Computed values

Q: What does r²SCAN give for Sr3Be2O5 [P21/c]?
A: The density is 4.31 g/cm³, the energy above competing phases is 3 meV/atom and the cohesive energy is 5.70 eV/atom.

Q: What does r²SCAN give for orthorhombic GaRbH<sub>2</sub> [Cmcm, no. 63]?
A: The density is 3.27 g/cm³, the energy above competing phases is 7 meV/atom and the cohesive energy is 2.36 eV/atom.